Computed values

Q: What does DFT-HSE06 give for Sr2PtSe (P4/mmm)?
A: The effective mass of electrons is 0.20 m_e.

Q: What does r²SCAN+D3(BJ) give for ZnBa$_2$SeO$_6$ (Fm$\bar{3}$m) (biaxially strained by -1.2% in the (001) plane)?
A: The E(ε) − E(0) is 1.575 meV/atom and the mean in-plane stress σ$_∥$ (positive = tensile) is -1.801 GPa.